Computed values

compound & case & theory & remark & isotropic ⁶⁷Zn hyperfine coupling [MHz] & principal ⁶⁷Zn hyperfine value (smallest in size) [MHz] & principal ⁶⁷Zn hyperfine value (middle in size) [MHz] & principal ⁶⁷Zn hyperfine value (largest in size) [MHz] \\
\hline
InGaZnO$_4$ in a low-density amorphous state at 5.53 g/cm³ & Zn atom (neighbours O at 1.94, 1.98, 2.00, 2.20 and 2.27 Å; H at 1.79 Å; nearest metal Ga at 2.88 Å; 1.79 Å from the defect) at interstitial H (charge 0; as H on metal; nearest metals Zn at 1.8 Å, Zn at 1.8 Å, Zn at 2.8 Å, Ga at 3.1 Å and Ga at 3.1 Å) & DFT-r2SCAN & a learned potential made the glass; the structure isn't a minimum in HSE06; the isotropic part lacks core polarization; this form is never the stable one in HSE06 & -56.3 & -42.2 & -50.1 & -76.7 \\
amorphous ternary oxide containing gallium and zinc in a mole ratio of 1 to 5 & Zn atom (neighbours O at 1.87, 1.91 and 2.00 Å; nearest metal Zn at 2.87 Å; 4.93 Å from the defect) at an O vacancy holding one H (charge 0; as H on metal; the missing O was bonded to 4 Zn; nearest metals Zn at 1.8 Å, Zn at 1.8 Å, Zn at 2.2 Å, Zn at 2.7 Å and Zn at 3.3 Å) & HSE06 on r2SCAN geometries & not checked against measurements; a learned potential made the glass; it may ionize in a larger cell; the isotropic part lacks core polarization; this form is never the stable one in HSE06 & 11.2 & 10.9 & 11.2 & 11.5 \\